DFT results

Within DFT-r2SCAN, Sc6NbIn5 in Cmmm is found to have an average Sc Bader charge of 1.35 e, an average Nb Bader charge of -1.16 e and an average In Bader charge of -1.39 e.
Cs3NaNp2Te6 in C2/m was studied in r2SCAN+rVV10, where its average Cs Bader charge equals 0.76 e, its average Na Bader charge equals 0.86 e, its average Np Bader charge equals 1.74 e and its average Te Bader charge equals -1.10 e.
monoclinic Mg-Zn-Ga compound Mg8ZnGa2 in No. 12 was studied in DFT-r2SCAN, where its average Mg Bader charge equals 1.34 e, its average Zn Bader charge equals -3.60 e and its average Ga Bader charge equals -3.54 e.
triclinic TlSe2F9 in No. 2 was studied in r2SCAN+rVV10, where its average Tl Bader charge equals 0.94 e, its average Se Bader charge equals 2.46 e and its average F Bader charge equals -0.65 e.